Computed values

We ran r2SCAN+rVV10 on the reaction GeCl3* → GeCl2* + Cl* (decomposition of an adsorbed fragment; the group's Cl moves to a surface Ge atom that is two bonds from its site, and its Ge atom bonds to a surface Ge atom that is bonded to its site) at neighbouring atoms of two dimers in one row (Ge-GeCl3 and Ge-Cl) on otherwise clean Ge(001)-2×1 (2.56 nm² cell) (remark: other bonds change too; the surface rearranged as it relaxed) and found that its d(Cl–Ge) at the TS (bond formed) is 2.20 Å, its d(Ge–Ge) at the TS (bond formed) is 3.28 Å, its transition-state interatomic distance of the Ge–Cl bond broken in the reaction is 4.23 Å and its lower limit of the transition-state imaginary frequency is 43 cm-1.